DFT results

According to HISS + transition-state theory with r2SCAN prefactors, interstitial hydrogen in amorphous SnO2 (156-atom supercell, sample 4) (remark: a learned potential made the glass; the activation energy is too high, to judge by measurements on In-Ga-Zn oxides) has an activation energy for defect diffusion (charge +1, 100–400 °C) of 1.14 eV and a log10 of the diffusion pre-exponential factor D0 in cm²/s, charge state +1, 100 to 400 °C of -2.3.